crystal & space group & case & functional & remark & result \\
\hline
Mg2VIn3S8 & R-3m & neutral Cu interstitial, 28-atom cell & TM & - & near-Fermi-level density of states (DOS, window half-width ≈ 0.4 eV) 0.159 states/eV per atom; spin polarization ratio near the Fermi energy 98.27 %; cell spin magnetic moment 5 Bohr magnetons; maximum site-projected spin moment 2.224 Bohr magnetons \\
Mg2BeCd3Te6 & P3m1 & Sb substituting for Te (site 3 of 6), 16.7% Sb & DFT (LDA) & doubtful & cell spin magnetic moment 0.118 Bohr magnetons; maximum site-projected spin moment 0.041 Bohr magnetons \\